Computed values

ScCuF4 (#166) | GGA-PBE | formation energy: -2.77 eV per atom